{"formula": "otherwise H-passivated (110) surface of Si", "case": "band of the antisymmetric deformation of GeH3 bonded to Ge (2 modes per cell) at the reacting site after the step GeH4(g) → GeH3* + H* (at two bonded surface atoms (bare Ge and bare Ge)), in-plane cell area of 1.3 nm²", "xc": "r2SCAN+rVV10", "remark": "not checked against measurements; the product may have lower forms", "IR intensity per cell with the field normal to the surface [km/mol]": 2.7}
{"formula": "(0001)-oriented β-Si3N4 with 6.0 NH2 and 6.0 NH surface species per nm²", "case": "band of the antisymmetric N-H stretch of weakly hydrogen-bonded NH2 bonded to Si (one mode per cell) at the reacting site after the step N-H* + Ru(EtCp)(dmpd) → N-Ru(EtCp)* + Hdmpd (dmpd = 2,4-dimethylpentadienyl), in-plane cell area of 1.5 nm²", "xc": "PBEsol", "remark": "not checked against measurements; the product may have lower forms", "IR intensity per cell with the field normal to the surface [km/mol]": 24}
{"formula": "OH-terminated α-cristobalite SiO2(101) with 4.9 single Si-OH groups per nm²", "case": "band of the Si-O stretch of OH bonded to Si (mixed with the bend of OH bonded to Si; motion of the slab's own bonds; 5 modes per cell) at the reacting site before the step O-H* + Hf(MeCp)2Me(OMe) → O-Hf(MeCp)Me(OMe)* + MeCpH, in-plane cell area of 1.6 nm²", "xc": "rev-vdW-DF2", "remark": "not checked against measurements", "IR intensity per cell with the field normal to the surface [km/mol]": 320}
{"formula": "a-InGaZnO4 terminated by OH at an areal density of 6.9 nm⁻²", "case": "band of the Ga-O stretch of O bonded to Ga and Si (mixed with the Si-O stretch of O bonded to Ga and Si; one mode per cell) at the reacting site before the step O-SiH3* + H2O → O-SiH2(OH)* + H2 (earlier: SiH3(NiPr2) binds at O-H and loses NiPr2 as HNiPr2), in-plane cell area of 1.2 nm²", "xc": "PBEsol", "remark": "not checked against measurements; one small patch, and a learned potential made the glass", "IR intensity per cell with the field normal to the surface [km/mol]": 5.4}